formula, space group, system, method, remark, result
Rb2AgInBr6, Fm-3m, +2.4% biaxial strain in the (001) plane, PBEsol, -, strain energy E_s 4.698 meV per atom; ⟨σ_∥⟩ (tension positive) 0.958 GPa
trigonal Si2CGe, "P3m1, No. 156", [0001] axis strained uniaxially by -2.25%, CHGNet 0.3.0 (machine-learned potential), doubtful: it relaxed to a cell whose proportions differ from the given one's by over 8%, strain energy E_s 2.861 meV per atom; σ_uniaxial (tensile > 0) -3.041 GPa
hexagonal TaWCo6, "P-6m2, No. 187", [0001] axis strained uniaxially by -2%, EAM (force field), -, strain energy E_s 4.286 meV per atom; σ_uniaxial (tensile > 0) -5.622 GPa
cubic CdZnGa4O8, "F-43m, No. 216", [110] axis strained uniaxially by +2.4%, PBEsol, -, strain energy E_s 3.301 meV per atom; σ_uniaxial (tensile > 0) 4.151 GPa
orthorhombic ZnHgSeTe, "Pmm2, No. 25", (100) in-plane biaxial strain of +1%, Stillinger-Weber (force field), -, strain energy E_s 1.290 meV per atom; ⟨σ_∥⟩ (tension positive) 0.742 GPa
Ga7AlP8, P-4m2, +2.4% biaxial strain in the (001) plane, MACE-MPA-0 (machine-learned potential), -, strain energy E_s 8.766 meV per atom; ⟨σ_∥⟩ (tension positive) 2.775 GPa
rhombohedral ordered AlAs0.5Sb0.5, "R3m, No. 160", [11-20] axis strained uniaxially by +2%, PBE, -, strain energy E_s 2.738 meV per atom; σ_uniaxial (tensile > 0) 1.642 GPa
Zr3Nb3C2N4, P4mm, -1.5% biaxial strain in the (001) plane, PET-MAD-S 1.6 (machine-learned potential), -, strain energy E_s 9.279 meV per atom; ⟨σ_∥⟩ (tension positive) -8.775 GPa
monoclinic Hf3Zr3N4O6, "Cm, No. 8", [010] axis strained uniaxially by +1%, PET-MAD-S 1.6 (machine-learned potential), -, strain energy E_s 0.854 meV per atom; σ_uniaxial (tensile > 0) 1.982 GPa
Ge3Si, P3m1, "+2.4% biaxial strain in the (0001) plane, other dimensions held", PBEsol, -, strain energy E_s 14.06 meV per atom; ⟨σ_∥⟩ (tension positive) 4.066 GPa
Cu6STe5, Pmm2, +0.5% biaxial strain in the (001) plane, r²SCAN, doubtful: it includes the strain energy of another functional's geometry, strain energy E_s -0.717 meV per atom
rhombohedral Ta2Nb2MoC5, "R-3m, No. 166", +3% biaxial (0001) strain at constant perpendicular cell length, PET-MAD-S 1.6 (machine-learned potential), -, strain energy E_s 35.32 meV per atom; ⟨σ_∥⟩ (tension positive) 16.78 GPa
CdHgSSe, Pmm2, +3.6% biaxial strain in the (001) plane, vdW-DF-cx, -, strain energy E_s 6.784 meV per atom; ⟨σ_∥⟩ (tension positive) 1.048 GPa
tetragonal Ba2TiSnO6, "P4/mmm, No. 123", [001] axis strained uniaxially by -1%, rigid-ion Morse (force field), -, strain energy E_s 0.773 meV per atom; σ_uniaxial (tensile > 0) -1.854 GPa
delta-Pd2Al3, -, (11-20) in-plane biaxial strain of +1.5%, MEAM (force field), -, strain energy E_s 3.545 meV per atom; ⟨σ_∥⟩ (tension positive) 2.479 GPa
chromium ditelluride (CrTe2), -, "2D sheet, uniaxial strain of +4% in the sheet plane, transverse to the shortest primitive vector, no Poisson relaxation", PBEsol, doubtful, strain energy E_s 7.896 meV per atom